{"compound": "reaction PtF6(g) + 5/4 Si2H6(g) → PtSi(s) + 3/2 SiF4(g) + 15/4 H2(g), per PtF6 consumed", "method": "optB88-vdW//rev-vdW-DF2", "remark": "this method missed its lab check, putting depositions too far uphill", "reaction energy (electronic) [eV]": -17.82, "thermodynamic driving force as ΔG of reaction at 200 °C, each gas at 1 bar [eV]": -19.29, "thermodynamic driving force as ΔG of reaction at 300 °C, each gas at 1 bar [eV]": -19.57, "thermodynamic driving force as ΔG of reaction at 400 °C, each gas at 1 bar [eV]": -19.86}
{"compound": "the reaction Ru(CH2CHCHCH2)(CO)3(g) + 11/2 O2(g) → Ru(s) + 7 CO2(g) + 3 H2(g)", "method": "r2SCAN+rVV10//rev-vdW-DF2", "remark": "this method missed its lab check, putting depositions too far uphill", "reaction energy (electronic) [eV]": -22.58, "thermodynamic driving force as ΔG of reaction at 200 °C, each gas at 1 bar [eV]": -24.59, "thermodynamic driving force as ΔG of reaction at 300 °C, each gas at 1 bar [eV]": -24.94, "thermodynamic driving force as ΔG of reaction at 400 °C, each gas at 1 bar [eV]": -25.29}
{"compound": "reaction RhCl(PF3)2(g) + 2 N2O(g) → Rh(s) + 2 POF3(g) + 1/2 Cl2(g) + 2 N2(g)", "method": "RPBE//rev-vdW-DF2", "remark": "this method missed its lab check, putting depositions too far uphill", "reaction energy (electronic) [eV]": -4.94, "thermodynamic driving force as ΔG of reaction at 200 °C, each gas at 1 bar [eV]": -5.89, "thermodynamic driving force as ΔG of reaction at 300 °C, each gas at 1 bar [eV]": -6.06, "thermodynamic driving force as ΔG of reaction at 400 °C, each gas at 1 bar [eV]": -6.23}
{"compound": "reaction Ir(MeCp)(cod)(g) + 127/8 O2(g) → Ir(s) + 14 CO2(g) + 23/4 H2(g) + 15/4 H2O(g)", "system": "cod: 1,5-cyclooctadiene", "method": "r2SCAN+rVV10//rev-vdW-DF2", "remark": "this method missed its lab check, putting depositions too far uphill", "reaction energy (electronic) [eV]": -62.91, "thermodynamic driving force as ΔG of reaction at 200 °C, each gas at 1 bar [eV]": -67.42, "thermodynamic driving force as ΔG of reaction at 300 °C, each gas at 1 bar [eV]": -68.22, "thermodynamic driving force as ΔG of reaction at 400 °C, each gas at 1 bar [eV]": -69.05}